HSE06 predicts that a carbon dopant on an oxygen site in baddeleyite (zirconia) (charge +2, spin 1, on the O site with 3 Zr at a mean 2.09 Å, about C1 symmetry, nucleus: Zr with 6 O at 2.09 to 2.26 Å and 1 C at 2.37 Å, 2.37 Å from the atom with the most spin) (remark: this charge is never the stable one; the ground state is unsure) has a quadrupole coupling eQVzz/h of ⁹¹Zr of -36.1 MHz, a field-gradient asymmetry η of 0.23, a net spin on the atom (in its Voronoi cell) of 0.082 electrons, a net s spin on the atom (in its PAW sphere) of 0.014 electrons, a net p spin on the atom (in its PAW sphere) of 0.007 electrons and a net d spin on the atom (in its PAW sphere) of 0.044 electrons.